Simulation summary

formula & case & theory & remark & result \\
\hline
α-cristobalite SiO2(101) with 2.4 OSiMe3 and 2.4 OH per nm² & C atom (in a molecule with no bond to the surface; bonded to 3 H and C; one of 4 alike) of intact adsorbed Si(OEt)4, coverage 0.61 per nm² & r²SCAN+rVV10 & one of several forms of this termination & C-H bond distance 1.09 Å; carbon–carbon bond length 1.51 Å; z coordinate relative to the highest non-hydrogen atom of the slab without adsorbate -0.1 Å \\
clean β-Ga$_2$O$_3$(010) surface & C atom (bonded to H and 2 C; one of 3 alike) of intact adsorbed pyridine, surface coverage 0.73 nm⁻² & r²SCAN+rVV10 & the surface is metastable, as it has a lower form & C-H bond distance 1.08 Å; shortest C–C bond length 1.38 Å; longest C–C bond length 1.39 Å; z coordinate relative to the highest non-hydrogen atom of the slab without adsorbate 2.7 Å \\
bare TiN(100) & C atom (bonded to 3 H and Si; one of 2 alike) of intact adsorbed SiMe2Cl2, coverage 0.86 per nm² & r²SCAN+rVV10 & partly dissociated, with a bond stretched by over 18%; at best metastable, as a reacted form is lower & C-H bond distance 1.09 Å; C-Si bond distance 1.88 Å; z coordinate relative to the highest non-hydrogen atom of the slab without adsorbate 2.8 Å \\
amorphous Ta2O5 with 4.7 OH per nm² & C atom (in C2H5Al; bonded to 2 H, C and Al) of the adsorbed product of the step O-H* + O-AlEt2* → (O)2AlEt* + C2H6 (earlier: AlEt3 monomer binds at O-H and loses Et as C2H6), coverage 0.79 per nm² & r²SCAN+rVV10 & one small patch, and a learned potential made the glass; the surface is metastable, as it has a lower form; the product may have lower forms & C-H bond distance 1.10 Å; carbon–carbon bond length 1.54 Å; C-Al bond distance 1.95 Å; z coordinate relative to the highest non-hydrogen atom of the slab without adsorbate 0.1 Å \\